DFT results

Fe$_5$Sb$_4$ (space group Imm2)
functional: DFT-r2SCAN
formation enthalpy: 0.1 eV atom⁻¹

Li$_2$O$_4$SiZn (space group Pc), gap: G0W0, wavelength: 589, thickness: 500
functional: r2SCAN with independent particles and G0W0's gap, at long wavelengths
zero-frequency IPA refractive index n(0): 1.60
static birefringence Δn (IPA): 0.009

Si: silicon with 1 C and 3 O added, and 1 Si removed, structure f692e9
functional: PBEsol
energy difference ΔE with respect to the starting configuration: -0.65 eV

Mg(IO3)2 (space group P21)
functional: an optimally tuned hybrid (PBE-based)
tuned amount of Fock exchange in the short range: 27.5 %
quadratic spread of the Wannier function used to tune the functional: 2.22 Å²